Calculated properties

## α-cristobalite SiO2(101) with 4.9 single silanols per nm², band of the scissor of CH2 bonded to two C (one mode per cell) at the reacting site after the step O-H* + SiMe3(NC4H8) → O-SiMe2(NC4H8)* + CH4, 1.6 nm² cell
rev-vdW-DF2 results
remark: not checked against measurements; the product may have lower forms
surface-normal component of the infrared intensity per cell: 0.3 km/mol

## Si(100)-(2×1), with one NH2 and one H on each dimer, and every NH2 on the same side of the row, band of the scissor of NH2 bonded to Hf and Si (one mode per cell) at the reacting site after the step N-H* + Hf(NEtMe)4 → N-Hf(NEtMe)3* + HNEtMe, 1.2 nm² cell
PBEsol results
remark: not checked against measurements; the product may have lower forms; rough, from few k-points
infrared intensity per cell, sum of the two in-plane polarizations: 52 km/mol

## β-Si3N4(0001) with 6.0 NH2 and 6.0 NH per nm², band of the rock of NH2 bonded to Si (one mode per cell) at the reacting site after the step N-H* + SiMe3Cl → N-SiMe2Cl* + CH4, 1.5 nm² cell
HSE06-D3(BJ) results
remark: not checked against measurements; the product may have lower forms
surface-normal component of the infrared intensity per cell: 11 km/mol

## GaN(101̄0) passivated with one NH₂ group on every outermost Ga and one H atom on every outermost N, band of the Ga-N stretch of NH2 bonded to Ga (2 modes per cell) at the reacting site after the step N-H* + HfCl4 → N-HfCl3* + HCl, 1.0 nm² cell
r2SCAN+rVV10 results
remark: not checked against measurements; the product may have lower forms
surface-normal component of the infrared intensity per cell: 16 km/mol